DFT results

sigma-9 (114)[1-10] symmetric tilt grain boundary in bcc W containing P (solute coverage of one atom per 0.85 nm²) was studied in RPBE (remark: the same calculation in r2SCAN missed its lab check), where its energy change on moving the solute from a substitutional site in bulk W to the most stable segregation site equals -2.75 eV.